{"formula": "La2Au4Ag3", "case": "(001) film, about 7 Å thick (on the ordered crystal's own axes), with Cu for the outermost Au", "xc": "vdW-DF3-opt1", "density of states within about 0.2 eV of the Fermi level [states/eV per atom]": 0.655}
{"formula": "InGa7As2Sb6", "sg": "P1", "case": "neutral As vacancy (next to 2 Ga and 2 In), 32-atom cell, from the pure elements", "xc": "SG4", "remark": "doubtful: it includes the strain energy of another functional's geometry", "defect formation energy [eV]": 2.12}
{"formula": "Mn2SnS4", "sg": "Cmmm", "case": "Br_S center (5-fold site), 1 in 16", "xc": "r2SCAN", "remark": "doubtful", "net spin moment of the cell [μB]": 0.000, "largest spin moment on one atom [μB]": 4.436}
{"formula": "Ru2Nb2C3", "sg": "P-1", "xc": "PET-OMat-S (machine-learned potential)", "volume [Å³/atom]": 12.2}
{"formula": "Sr3Al2Ge2", "sg": "Immm", "xc": "optB88-vdW", "remark": "doubtful: it includes the strain energy of another functional's geometry", "energy of formation [eV/atom]": -0.68}
{"formula": "BaAsF", "sg": "C2/m", "case": "(010) slab, 8.9 Å film", "xc": "rev-vdW-DF2", "electron affinity [eV]": 2.29}
{"formula": "YZnGa5", "sg": "P4/mmm", "xc": "HSE06", "density of states within about 0.4 eV of the Fermi level [states/eV per atom]": 0.298}
{"formula": "vanadyl molybdate", "sg": "Cm", "xc": "r2SCAN", "lattice constant a [Å]": 9.372, "lattice constant b [Å]": 3.723, "lattice constant c [Å]": 6.383, "density [g/cm³]": 4.530, "mean distance to the nearest neighbour [Å]": 1.770, "β of the conventional cell [°]": 131.7}
{"formula": "Sn2HgBi2", "sg": "P-1", "case": "(100) surface, 17.6 Å film", "xc": "PBEsol", "surface energy [J/m2]": 0.48}
{"formula": "RbZnInAs2", "sg": "C2/m", "case": "(100) slab, 6.7 Å film", "xc": "r2SCAN", "ionization energy [eV]": 3.61}
{"formula": "PuPt5", "sg": "F-43m", "case": "Pd_Pt center (6-fold site), 1 in 20", "xc": "PBEsol", "remark": "not the ground state", "density of states within about 0.4 eV of the Fermi level [states/eV per atom]": 1.734, "spin polarisation near the Fermi level [%]": 62.04, "net spin moment of the cell [μB]": 15.2, "largest spin moment on one atom [μB]": 4.557}
{"formula": "SrIrGe3", "sg": "I4mm", "case": "neutral V_Ir center, 25-atom cell", "xc": "r2SCAN+SOC", "density of states within about 0.4 eV of the Fermi level [states/eV per atom]": 0.359}
{"formula": "Cd4STe3", "sg": "P-4m2", "case": "neutral S_Te center (site 1 of 2), 32-atom cell", "xc": "r2SCAN", "mean outward shift of the defect site's first shell of neighbours [Å]": -0.218, "largest shift of a host atom [Å]": 0.239}
{"formula": "CdSn6ZnO8", "sg": "Pm", "xc": "r2SCAN+D3(BJ)", "density of states within about 0.4 eV of the Fermi level [states/eV per atom]": 0.126}
{"formula": "TaCoSi", "sg": "Pnma", "case": "Al substituting for Si, 1 in 8", "xc": "MS-PBEl", "remark": "doubtful: it includes the strain energy of another functional's geometry", "substitution energy [eV]": 1.34}
{"formula": "La2Pt4Ga3Al", "sg": "P-4m2", "case": "neutral Pt-on-Ga antisite (4-fold site), 30-atom cell", "xc": "PBEsol", "density of states within about 0.4 eV of the Fermi level [states/eV per atom]": 0.629}
{"formula": "Rh4Al", "sg": "I4/m", "case": "(110) surface, 16.9 Å film", "xc": "HISS", "work function [eV]": 4.60}
{"formula": "stannite Cu2ZnGeS4", "sg": "I-42m", "case": "Ca substituting for Cu, 1 in 10", "xc": "HSE06", "theoretical widest gap near the Fermi level [eV]": 1.355, "theoretical gap between filled and empty levels [eV]": 0.000, "lab value": "undoped Cu2ZnGeS4 (stannite, I-42m): band gap 2.25 eV (300 K, direct)"}
{"formula": "BaCo2O3", "sg": "P2/m", "xc": "PBEsol", "remark": "doubtful: it relaxed to a cell whose proportions differ from the given one's by over 8%", "density of states within about 0.4 eV of the Fermi level [states/eV per atom]": 0.714, "spin polarisation near the Fermi level [%]": -60.79, "largest spin moment on one atom [μB]": 1.113}
{"formula": "Hg2AsCl2", "sg": "C2/m", "case": "neutral V_Hg center (next to 1 As and 1 Cl), 40-atom cell, from the pure elements", "xc": "r2SCAN", "defect formation energy [eV]": 3.38}
{"formula": "Sc3Zn2In", "sg": "P4/mmm", "xc": "PBEsol", "bulk modulus [GPa]": 81}
{"formula": "Mg2AsPO7", "sg": "Cm", "case": "neutral O vacancy (site 2 of 5), 55-atom cell, from the pure elements", "xc": "r2SCAN", "defect formation energy [eV]": 2.79}
{"formula": "Li2O", "sg": "Fm-3m", "case": "Si substituting for O, 1 in 16", "xc": "SevenNet-l3i5 (machine-learned potential)", "substitution energy [eV]": 9.60}
{"formula": "Mn2FeC6N6", "sg": "P-31m", "case": "neutral N_C center, 30-atom cell", "xc": "HSE06", "remark": "doubtful: the run may have ended in a false, metastable or unconverged electronic or spin state", "theoretical widest gap near the Fermi level [eV]": 2.321, "theoretical gap between filled and empty levels [eV]": 1.564}
{"formula": "Ti8Al2CN5", "sg": "P-3m1", "case": "Ga substituting for Al, 25% Ga", "xc": "OFR2", "density of states within about 0.4 eV of the Fermi level [states/eV per atom]": 0.349}
{"formula": "In4GaP3As2", "sg": "Imm2", "case": "(100) slab, 8.3 Å film", "xc": "r2SCAN", "electron affinity [eV]": 3.83}
{"formula": "SnGeTe2", "sg": "Cm", "case": "(010) slab, 10.7 Å film", "xc": "optB86b-vdW", "remark": "doubtful: it includes the strain energy of another functional's geometry", "surface energy [J/m2]": 0.48}
{"formula": "Ba6Sr2Pd", "sg": "Fm-3m", "case": "(111) slab, 7.2 Å film", "xc": "HSE06", "work function [eV]": 2.24}
{"formula": "MgRuO4", "sg": "P2/c", "case": "(001) slab, 7.6 Å film", "xc": "r2SCAN", "remark": "doubtful", "work function [eV]": 6.00}
{"formula": "Mo8Cr", "sg": "I4/mmm", "xc": "HSE06", "theoretical band gap [eV]": 0.00}
{"formula": "ScRu2Ge2", "sg": "I4/mmm", "xc": "PET-MAD-S 1.6 (machine-learned potential)", "energy of formation [eV/atom]": -0.55}
{"formula": "HfZrSn2S8", "case": "film with its surfaces parallel to the (100) planes, about 12 Å thick, with Se for the outermost S", "xc": "PBEsol", "electron affinity [eV]": 5.47}